TaN (P-6m2), Sc on Ta's site
functional: PBEsol on r2SCAN geometries
remark: not checked against measurements
heat of solution of scandium (references: bulk Sc and bulk Ta): -0.09 eV

MoC (P-6m2), Pd on C's site
functional: PBEsol on r2SCAN geometries
remark: not checked against measurements
solution energy of Pd relative to bulk Pd and diamond: 6.92 eV

added iridium atom in sp²-hybridized amorphous BN, charge -1, Fermi level at mid-gap, mean over cells' lowest sites
functional: DFT-r2SCAN
remark: not checked against measurements; the glass is a bond-switching model; the glass settled further in some cells
incorporation energy with respect to bulk Ir: 2.30 eV
solution energy relative to an isolated Ir atom: -4.81 eV

intermetallic Mo$_3$Al (Pm$\bar{3}$n), Ag$_\text{Mo}$, rich limits set by the pure elements or spontaneous vacancies, ignoring other compounds
functional: optB86b-vdW on r2SCAN geometries
remark: not checked against measurements
dissolution energy of Ag from bulk Ag (Mo-rich): 2.37 eV
dissolution energy of Ag from bulk Ag (Al-rich): 2.06 eV

Ti5Si3 (P63/mcm), Bi on Si's site
functional: optB86b-vdW on r2SCAN geometries
remark: not checked against measurements
heat of solution of bismuth (references: bulk Bi and bulk Si): 2.20 eV

Ti (P6$_3$/mmc), S$_\text{i}$, most stable site, S next to 6 Ti, S taken from S2 gas
functional: r2SCAN+rVV10 on rescaled r2SCAN geometries
remark: not checked against measurements
solution energy E$_{sol}$ excluding zero-point energy: -2.83 eV
solution energy E$_{sol}$ with r²SCAN ZPE: -2.78 eV

molybdenum phosphide (MoP) (P$\bar{6}$m2), substitutional vanadium impurity at the Mo site
functional: PBEsol on r2SCAN geometries
remark: not checked against measurements
heat of solution of vanadium (references: bulk V and bulk Mo): -0.33 eV

niobium nitride (Nb$_4$N$_3$) (I4/mmm), Bi$_\text{N}$, the lowest of the inequivalent sites, rich limits set by the pure elements or spontaneous vacancies, ignoring other compounds
functional: PBEsol on r2SCAN geometries
remark: not checked against measurements
dissolution energy of Bi from bulk Bi (Nb-rich): 8.46 eV
dissolution energy of Bi from bulk Bi (N-rich): 11.17 eV

intermetallic RuTi (Pm$\bar{3}$m), Fe$_\text{Ru}$, rich limits set by the pure elements or spontaneous vacancies, ignoring other compounds
functional: RPBE on r2SCAN geometries
remark: not checked against measurements
dissolution energy of Fe from bulk Fe (Ru-rich): 0.82 eV
dissolution energy of Fe from bulk Fe (Ti-rich): -0.67 eV

IrO2 (P42/mnm), interstitial Sb
functional: PBEsol on r2SCAN geometries
remark: not checked against measurements; it pushes an atom of Ir off its site
heat of solution of Sb from bulk antimony: 5.32 eV

nickel silicide (NiSi$_2$) (Fm$\bar{3}$m), Fe$_\text{Si}$
functional: PBEsol on r2SCAN geometries
remark: not checked against measurements
heat of solution of iron (references: bulk Fe and bulk Si): 0.30 eV

Ni2Si (Pnma), Pd on Ni's site, the lowest of the inequivalent sites
functional: optB86b-vdW on r2SCAN geometries
remark: not checked against measurements
heat of solution of palladium (references: bulk Pd and bulk Ni): 0.15 eV

Ta2AlC (P63/mmc), Cl trapped at a vacancy of Al, Cl next to 3 Ta, including the vacancy's formation, Cl taken from HCl with release of H2, removed Al referred to the pure element
functional: PBEsol on rescaled r2SCAN geometries
remark: not checked against measurements
solution energy E$_{sol}$ excluding zero-point energy: 3.23 eV
solution energy E$_{sol}$ with r²SCAN ZPE: 3.24 eV

titanium silicide (TiSi$_2$) (Cmcm), Cr$_\text{Ti}$
functional: DFT-r2SCAN
remark: not checked against measurements
heat of solution of chromium (references: bulk Cr and bulk Ti): 2.12 eV

Rh_i in amorphous Zr$_2$Al$_2$O$_7$, charge 0, mean over cells' lowest sites
functional: DFT-r2SCAN
remark: not checked against measurements; a learned potential made the glass
incorporation energy with respect to bulk Rh: 2.97 eV
solution energy relative to an isolated Rh atom: -2.44 eV

intermetallic RhAl (Pm$\bar{3}$m), V_Al–Br complex, Br next to 8 Rh and 6 Al, including the vacancy's formation, Br taken from HBr with release of H2, removed Al referred to the pure element
functional: r2SCAN+rVV10 on rescaled r2SCAN geometries
remark: not checked against measurements
solution energy E$_{sol}$ excluding zero-point energy: 6.15 eV
solution energy E$_{sol}$ with r²SCAN ZPE: 6.15 eV

intermetallic Ru$_2$Al$_3$ (I4/mmm), Y$_\text{Al}$, the lowest of the inequivalent sites
functional: DFT-r2SCAN
remark: not checked against measurements
heat of solution of yttrium (references: bulk Y and bulk Al): 1.60 eV

W (Pm$\bar{3}$n), Cl$_\text{i}$, most stable site, Cl next to 5 W, Cl taken from HCl with release of H2
functional: DFT-r2SCAN
remark: not checked against measurements
solution energy E$_{sol}$ excluding zero-point energy: 7.31 eV
ZPE-corrected solution energy: 7.35 eV

Y_i in amorphous Pd$_{80}$Si$_{20}$, relaxed from the largest voids, mean over sites
functional: RPBE on r2SCAN geometries
remark: not checked against measurements; a learned potential made the glass
incorporation energy with respect to bulk Y: -1.80 eV
E$_{sol}$ at the TS of the minimum-barrier hop (vs. bulk Y): -0.99 eV

Ag_i in amorphous HfSiO$_4$, charge +2, Fermi level at mid-gap, mean over cells' lowest sites
functional: DFT-r2SCAN
remark: not checked against measurements; a learned potential made the glass
incorporation energy with respect to bulk Ag: 2.97 eV
solution energy relative to an isolated Ag atom: 0.10 eV

TiAl3 (I4/mmm), I trapped at a vacancy of Ti, I next to 3 Ti and 9 Al, one Al atom moved from its own site to a site of Ti, including the vacancy's formation, I taken from HI with release of H2, removed Ti referred to the pure element
functional: DFT-r2SCAN
remark: not checked against measurements
solution energy E$_{sol}$ excluding zero-point energy: 4.79 eV
ZPE-corrected solution energy: 4.81 eV

palladium silicide (Pd$_2$Si) (P$\bar{6}$2m), Ge$_\text{i}$
functional: PBEsol on r2SCAN geometries
remark: not checked against measurements
heat of solution of Ge from bulk germanium: 0.29 eV

intermetallic NbAl$_3$ (I4/mmm), substitutional vanadium impurity at the Nb site
functional: DFT-r2SCAN
remark: not checked against measurements
heat of solution of vanadium (references: bulk V and bulk Nb): 0.71 eV

Mo3Si (Pm-3n), P trapped at a vacancy of Mo, P next to 6 Mo and 3 Si, including the vacancy's formation, P taken from PH3 with release of H2, removed Mo referred to the pure element
functional: r2SCAN+rVV10 on rescaled r2SCAN geometries
remark: not checked against measurements
solution energy E$_{sol}$ excluding zero-point energy: 1.22 eV
solution energy E$_{sol}$ with r²SCAN ZPE: 1.03 eV

titanium carbide (TiC) (Fm$\bar{3}$m), V_C–S complex, S next to 6 Ti, including the vacancy's formation, S taken from H2S with release of H2, removed C referred to the pure element
functional: PBEsol on rescaled r2SCAN geometries
remark: not checked against measurements
solution energy E$_{sol}$ excluding zero-point energy: -0.15 eV
solution energy E$_{sol}$ with r²SCAN ZPE: -0.21 eV

TiSi$_2$O$_6$ in the amorphous state, one Ar atom, at one cell's lowest site, centred 3.07 Å from the nearest atom of the undisturbed glass, closest contact Ar to O 3.14 Å
functional: r2SCAN on r2SCAN+rVV10 geometries
remark: not checked against measurements; a learned potential made the glass
solution energy E$_{sol}$ (gas-phase reference, negative = bound): -0.06 eV

atomic Ni incorporated interstitially in a-C:H ([H] = 36 at.%), charge -1, Fermi level at mid-gap, mean over cells' lowest sites
functional: DD-PBE0 on r2SCAN geometries
remark: not checked against measurements; the glass is a bond-switching model
solution energy relative to an isolated Ni atom: -1.03 eV

zirconium silicide (ZrSi$_2$) (Cmcm), Pd$_\text{Si}$, the lowest of the inequivalent sites
functional: DFT-r2SCAN
remark: not checked against measurements
heat of solution of palladium (references: bulk Pd and bulk Si): -0.65 eV

Ir_i in amorphous Y$_2$O$_3$, charge -1, Fermi level at mid-gap, mean over cells' lowest sites
functional: PBEsol on r2SCAN geometries
remark: not checked against measurements; a learned potential made the glass
incorporation energy with respect to bulk Ir: 3.02 eV
solution energy relative to an isolated Ir atom: -5.35 eV

B_i in amorphous Ru$_{46}$W$_{28}$N$_{26}$, relaxed from the largest voids, mean over sites
functional: PBEsol on r2SCAN geometries
remark: not checked against measurements; a learned potential made the glass
incorporation energy with respect to bulk B: -0.76 eV

tantalum nitride (Ta$_5$N$_6$) (P6$_3$/mcm), V_Ta–O complex, the lowest of the inequivalent Ta sites, O next to 2 Ta and 4 N, including the vacancy's formation, O taken from H2O with release of H2, removed Ta referred to the pure element
functional: DFT-r2SCAN
remark: not checked against measurements; the real crystal is probably full of vacancies, unlike this ideal one; a site further from the vacancy may bind it more
solution energy E$_{sol}$ excluding zero-point energy: 3.12 eV
ZPE-corrected solution energy: 2.93 eV

tungsten silicide (WSi$_2$) (I4/mmm), P$_\text{i}$, most stable site, P next to 4 Si and 3 W, host Si displaced off the lattice sites, P taken from PH3 with release of H2
functional: RPBE on rescaled r2SCAN geometries
remark: not checked against measurements
solution energy E$_{sol}$ excluding zero-point energy: 6.39 eV
solution energy E$_{sol}$ with r²SCAN ZPE: 6.24 eV